Compound & Case & Functional & Remark & Nuclear quadrupole coupling constant C_Q of ¹⁷O [MHz] \\
\hline
amorphous InGaZnO4 of low density (5.53 g/cm³) & O atom (bonded to 3 In and 1 Ga; 3.32 Å from the defect) at an O vacancy holding one H (charge +1; as H on metal; the missing O was bonded to 4 In; nearest metals In at 2.2 Å, In at 2.3 Å, In at 2.5 Å, In at 2.5 Å and Ga at 3.5 Å) & LAK on r2SCAN geometries & such values missed their lab check; a learned potential made the glass & -1.67 \\